Task: estimate the r²SCAN+SOC result for SrLiIn4Pd2 (Immm).
Answer: density of states within about 0.2 eV of the Fermi level 0.407 states/eV per atom

Task: estimate the WC result for Sr<sub>2</sub>PtAu (P4/mmm).
Answer: density of states within about 0.2 eV of the Fermi level 0.461 states/eV per atom and mean Fermi velocity 6.148 10⁵ m/s